crystal & space group & functional & remark & result \\
\hline
K$_{4}$Ce$_{3}$VO$_{8}$ & R$\bar{3}$m & r2SCAN+U & - & nearest neighbours (V–O) 2.32 Å; nearest neighbours (Ce–O) 2.35 Å; nearest neighbours (K–O) 2.77 Å \\
ZnGaAl3 & P21/m & DFT-r2SCAN & elastically unstable & elastic constant (C44) 23.6 GPa; elastic constant (C55) 3.7 GPa; elastic constant (C66) -8.4 GPa; elastic constant (C15) -0.6 GPa; elastic constant (C25) 0.4 GPa; elastic constant (C35) -0.8 GPa \\